DFT results

compound, space group, case, theory, remark, result
heavily Ge-doped GaN (P6₃mc) at a doping level of 6.1×10²⁰ cm⁻³ (1.39% of N replaced), -, "without spin-orbit coupling, periodic arrangement of neutral dopant atoms, undoped bulk r2SCAN cell dimensions", DFT (r2SCAN), not checked against measurements, germanium character of the conduction band edge 0.6 %; exchange splitting of the conduction band minimum (minority minus majority spin) 0.008 eV
gas-phase ion-pair formation e⁻ + guan → (CH3)2NCNCH(CH3)2⁺ + NiPr⁻ + e⁻, -, "parent molecule: the neutral radical of the N,N'-diisopropyl-2-dimethylamidoguanidinato ligand", B2GP-PLYP-D3(BJ)//ωB97X-D3(BJ), not checked against measurements, "Eth (thermochemical, 0 K) 8.17 eV"
CoSi2, -, "(335) surface, fluorite structure, unreconstructed, terrace ending in a whole Si-Co-Si layer, vicinal to (111), second lowest-energy edge termination in PBEsol at midway chemical potentials, whose least coordinated atom is Si with 5 neighbours, stoichiometric", DFT-PBEsol, not checked against measurements, surface energy 2.12 J/m²
gaseous SiMe2(OEt)2, -, name: diethoxydimethylsilane, PBE0-D3(BJ)//ωB97X-D3(BJ), not checked against measurements, vertical ionization energy 9.46 eV; IE_ad 8.95 eV
(100) 180° DW in polar Pca21-phase Zr0.75Hf0.25O2, -, "with the tetragonal pattern kept and the polar layers shifted by half a cell, cations ordered with one Hf in each 12-atom cell", r2SCAN+rVV10, not checked against measurements, cross-wall polarization change (O staying in its cation tetrahedron) 107.8 μC cm⁻²; excess thickness due to the domain wall 10 pm
α-cristobalite SiO2(101) with 4.9 single Si-OH groups per nm², -, "reaction O-SiH2(NHtBu)* + H2O → O-SiH2(OH)* + tBuNH2 (co-reactant's ligand exchange; following O-H* + SiH2(NHtBu)2 → O-SiH2(NHtBu)* + tBuNH2; the grafted Si is bonded to one O of the surface), 1.63 nm² surface cell", HSE06-D3(BJ)//r2SCAN+rVV10, not checked against measurements, "pre-reaction adsorption energy, negative when bound -0.75 eV; overall reaction energy, from separated reactants to separated products -0.27 eV; reaction energy to the adsorbed product state, referenced to the separated reactants, before desorption -1.17 eV; energy needed to release the adsorbed product into the gas phase 0.90 eV"
aqueous-phase Si-H cleavage reaction between HF and the Si(GeH3)(OH)2-H cluster representing SiGe, -, "3 additional explicit water molecules, 1 M etchant, associative mechanism", ωB97M-V/C-PCM//B3LYP-D4, this method missed its lab check; the change with temperature is unreliable, "log10 k (Eyring, per bond, k in s⁻¹, 80 °C, 1 M etchant) 1.2"
non-crystalline In-Ga oxide of metal composition In:Ga = 2:1, -, "O atom (bonded to 1 In and 2 Ga; to 2 In and 2 Ga without the defect; 3.77 Å from the defect) at interstitial H (charge +1; as a hydroxyl; nearest metals In at 2.4 Å, In at 2.6 Å, In at 2.7 Å, In at 2.7 Å and Ga at 2.9 Å)", DFT (r2SCAN), such values missed their lab check; a learned potential made the glass, NQCC C_Q for ¹⁷O 4.44 MHz; electric field gradient asymmetry parameter 0.53
"t-ZrO2 (100) slab in vacuum (P42/nmc, 8 cation layers)", -, "(a, b, c) = (3.6, 3.6, 5.2) Å for indexing, 2:1 F-for-O exchange on both faces, 2 O replaced per face per 37 Å² cell", one-shot HSE06 on r2SCAN+rVV10 orbitals and geometries, not checked against measurements; the k-mesh can miss a band edge, two-surface average ionization energy (IE) 10.54 eV; Eea averaged over the two sides 4.57 eV; calculated band gap (counting any surface states) 5.97 eV
Nd-doped tetragonal (P42/nmc) ZrO2 with Nd on 6.25% of cation sites and compensating vacancies on 1.56% of O sites, -, "fully relaxed, single Zr30Nd2O63 SQS", r2SCAN+rVV10, -, CN_eff(Nd) 7.9; average bond length of Nd 2.389 Å; CN_eff(Zr) 6.7; average bond length of Zr 2.154 Å; CN_eff(O) 3.4; average bond length of O 2.165 Å
Si, Fd-3m, "substitutional Ti solute on the Si site at a coherent (111) twin boundary, in the q = 0 charge state", HSE06 on r2SCAN geometries (VASP), not checked against measurements, "E_seg at the site nearest the fault plane, negative for binding -0.027 eV; E_seg at the most stable site near the fault, negative for binding -0.035 eV"
B2V3, P4/mbm, r²SCAN geometry, hybrid DFT (HSE06), -, ballistic conductance per unit area across the (001) plane 0.654 ×10¹⁵ S/m²; ballistic conductance per unit area across the (100) plane 0.437 ×10¹⁵ S/m²; ballistic conductance per unit area across the (110) plane 0.426 ×10¹⁵ S/m²; ballistic conductance per unit area across the (101) plane 0.592 ×10¹⁵ S/m²; ballistic conductance per unit area across the (111) plane 0.550 ×10¹⁵ S/m²
ligand-transfer intermediate in the gas-phase reaction WF6 + BH3 → WHF5 + BH2F, -, "singlet state, old and new bonds both present", ωB97X-D3(BJ), -, B-F bond distance (bond that forms during the reaction) 1.49 Å; B-F Mayer bond order (bond formed by the reaction) 0.65
low-density amorphous InGaZnO4 (4.75 g/cm³), -, "Ga atom (bonded to 4 O; 3.21 Å from the defect) at an O vacancy holding one H (charge +1; as H on metal; the missing O was bonded to 2 In and 1 Ga; nearest metals Ga at 1.7 Å, In at 2.0 Å, In at 2.4 Å, Ga at 3.3 Å and Zn at 3.8 Å)", DFT (r2SCAN), such values missed their lab check; a learned potential made the glass, ⁷¹Ga quadrupolar coupling constant C_Q 12.2 MHz; electric field gradient asymmetry parameter 0.45
Zn(N(CH3)2)(C2H5) adsorbed on Mo(110), -, -, rev-vdW-DF2, -, ΔE_ZPE upon adsorption -0.01 eV; Bader net charge Q_ads -0.40 e; ΔΦ upon adsorption (1 adsorbate per 1.12 nm²) -0.43 eV; highest harmonic wavenumber of the adsorbate 2980 cm⁻¹
non-crystalline Ga-Zn oxide of metal composition Ga:Zn = 1:1, -, "Zn atom (bonded to 5 O at 1.99 to 2.35 Å), defect-free quenched configuration #1", HSE06 on r2SCAN geometries, such values missed their lab check; a learned potential made the glass, C_Q (e²qQ/h) of ⁶⁷Zn -15.3 MHz
"ZrCl4 adsorbed on Ge(100)-(2×1), with one Cl on each dimer atom", -, "coverage 0.78 per nm², intact", r2SCAN+rVV10, -, "shortest interfacial Zr-Cl bond, adsorbate Zr to substrate Cl 2.97 Å; largest change in Zr-Cl bond length on adsorption 0.118 Å"
gas-phase reaction GeH2Cl2 → GeHCl2 + H, -, -, ωB97M-V//PBE0-D3(BJ), -, enthalpy of bond dissociation at 298 K 333.9 kJ mol⁻¹; Gibbs free energy of reaction at 298 K and 1 bar 297 kJ mol⁻¹; Gibbs free energy of reaction at 500 K and 1 bar 271 kJ mol⁻¹; Gibbs free energy of reaction at 700 K and 1 bar 244 kJ mol⁻¹
gas-phase dissociative electron attachment e⁻ + Si(allyl)H3 → Si(allyl)H2 + H⁻, -, -, PBE0-D3(BJ)//ωB97X-D3(BJ), not checked against measurements, "Eth (thermochemical, 0 K) 3.10 eV"
"In-Ga-Zn oxide (amorphous, 2:1:1 metal atomic ratio)", -, "O atom (bonded to 2 Ga and 2 Zn; 2.93 Å from the defect) at interstitial H (charge +1; as a hydroxyl; nearest metals Zn at 2.3 Å, Zn at 2.3 Å, In at 2.6 Å, Ga at 2.8 Å and In at 3.0 Å)", DFT (r2SCAN), such values missed their lab check; a learned potential made the glass, NQCC C_Q for ¹⁷O -2.30 MHz; electric field gradient asymmetry parameter 0.86
Ti2N, P42/mnm, "interstitial F, under 1 bar of F2, if no compound forms", PBEsol on rescaled r2SCAN geometries, "not checked against measurements; beyond the dilute limit, so only a formal value", log₁₀ solubility of F (F/host atomic ratio) at 100 °C 29.3; log₁₀ solubility of F (F/host atomic ratio) at 400 °C 14.4; log₁₀ solubility of F (F/host atomic ratio) at 800 °C 7.6
4H-CSi, P63mc, "Ga_{i}, ground-state configuration along the migration path", DFT (r2SCAN), a rival form or path lies close; not checked against measurements, "lowest principal elastic dipole moment at charge +3 and EF = Ev (positive sign: defect expands the lattice) 9.5 eV; middle of the three eigenvalues of the elastic dipole P, charge state q = +3, Fermi level pinned at the VBM, P > 0 for expansion 22.1 eV; largest principal value of the elastic dipole tensor in charge state +3 with the Fermi level at the VBM (positive for lattice expansion) 23.0 eV"
gas-phase reaction Ir(Me-amd)(C2H4)2 + NH3 → Ir(NH2)(C2H4)2 + HMe-amd, -, "Me-amd: N,N'-dimethylacetamidinato", transition-state theory on ωB97M(2)//PBE0-D3(BJ), not checked against measurements; the saddle lies below the separated products; the reactants first form a complex; the barrier from the reactants' complex may be much higher, log10 of the reaction frequency per molecule (s⁻¹) in 100 Pa of co-reactant at 200 °C -8.3; log10 of the reaction frequency per molecule (s⁻¹) in 100 Pa of co-reactant at 300 °C -5.2; log10 of the reaction frequency per molecule (s⁻¹) in 100 Pa of co-reactant at 400 °C -3.1
wurtzite Al0.75Sc0.25N with La on 8.33% of the cation sites, -, "(0001) film at -1% biaxial strain, one quasi-random Al32Sc12La4N48 cell, uniform polarization reversal through the layered hexagonal structure", r2SCAN+rVV10, not checked against measurements, "polarization reversal barrier 409.6 meV per formula unit; energy offset of the reversed-polarization state from the starting state, without dopant migration 22.1 meV per formula unit; ferroelectric polarization Ps along c, half of the total reversal 2P_s 116.2 μC cm⁻²"
HfF4(100), -, "reaction Hf(CH3)* + F* + CH4(g) → Hf(CH3)2* + HF(g) at a top Hf atom (originally bonded to 6 F), 1.52 nm² cell", r2SCAN+rVV10, not checked against measurements, reaction energy of the ligand's uptake 2.63 eV
abstraction IrCl(CO)3(g) + H(g) → Ir(CO)3(g) + HCl(g), -, -, ωB97X-D3(BJ), -, molar reaction entropy ΔrS at T = 298 K and p = 1 bar 46.9 J/(mol K); ΔZPE of reaction 10.7 kJ mol⁻¹
the reaction Ru(PhEt)(chd)* + O* → Ru(PhEt)* + cyclo[CH(O)CH2CH2CHCHCH]* on Ru(10-15), -, "PhEt: ethylbenzene, chd: 1,3-cyclohexadiene", harmonic transition-state theory on rev-vdW-DF2, "this method missed its lab check on barriers; the barrier may be far too high, as the path may not begin at the reactant's lowest pose; the path may not begin at the reactant's pose; DFT didn't follow the whole path", "log10 kb (s⁻¹ per site, unit coverages) at 300 °C -10.6"
monoclinic HfO2(010) between TiN(001) electrodes with 7.5 more O per nm², -, O atom (bonded to 4 Ti at 2.00 to 2.31 Å; 0.3 Å from the defect's centre; 0.3 Å into the electrode from the electrode's outer plane) at an N vacancy (in the electrode's outer plane) in a stack, PBEsol ΔSCF on r2SCAN geometries, atoms' shifts narrowly missed their lab check; one small model of the interface; includes a wider rearrangement of the stack; atoms move off their sites; the shift's zero is unsure by a few tenths of an eV; includes this model's interface dipole, oxygen 1s core-electron binding energy relative to its average between 3 and 5.5 Å from the metal in defect-free monoclinic HfO2(010) -0.40 eV; O 1s initial-state BE shift relative to the average for atoms between 3 and 5.5 Å from the metal in pristine monoclinic HfO2(010) 0.63 eV; final-state (screening) component of the O 1s binding-energy shift with respect to the mean peak position 3–5.5 Å from the metal in monoclinic HfO2(010) without the defect -1.03 eV
isolated neutral Tc–Os diatomic system, -, "pair energy minus the sum of the isolated-atom energies, lowest state found", scalar-relativistic r2SCAN, "not checked against measurements; r2SCAN's free Tc atom has a configuration that isn't the lowest in CCSD(T); lacks spin-orbit coupling, which matters here", energy relative to the separated atoms at R = 1.8 Å -2.231 eV; energy relative to the separated atoms at R = 2 Å -3.534 eV
polar orthorhombic (Pca21) Hf0.5Zr0.5O2 with Ti on 6.25% of the cation sites, -, "ε = +2% (biaxial), (111) film, Hf15Zr15Ti2O64 SQS supercell, uniform P reversal along the tetragonal-mediated path", DFT-PBEsol, the same calculation in r2SCAN+rVV10 missed its lab check; real films switch at far lower fields, "intrinsic coercive field from max. dE/dP along the path, forward switching 10.1 MV/cm; intrinsic Ec from the steepest slope of the path (backward) 9.8 MV/cm"
step in which adsorbed CH2CHO and adsorbed O react to give adsorbed CHCHO and adsorbed OH on W(110), -, -, harmonic transition-state theory on rev-vdW-DF2, this method missed its lab check on barriers, "base-10 logarithm of the per-site forward rate constant in s⁻¹ at 200 °C and unit coverages -0.4; base-10 logarithm of the per-site forward rate constant in s⁻¹ at 300 °C and unit coverages 1.9; base-10 logarithm of the per-site forward rate constant in s⁻¹ at 400 °C and unit coverages 3.6; log10 kb (s⁻¹ per site, unit coverages) at 300 °C 8.1"
isolated neutral Cs–Ir diatomic system, -, "lowest state found, impact parameter b = 0, vs. Ecm", scalar-relativistic CCSD(T), "not checked against measurements; lacks spin-orbit coupling, which matters here", minimum internuclear distance at a collision energy of 1 eV 1.993 Å; minimum internuclear distance at a collision energy of 3 eV 1.895 Å; minimum internuclear distance at a collision energy of 10 eV 1.727 Å; minimum internuclear distance at a collision energy of 30 eV 1.524 Å; minimum internuclear distance at a collision energy of 100 eV 1.268 Å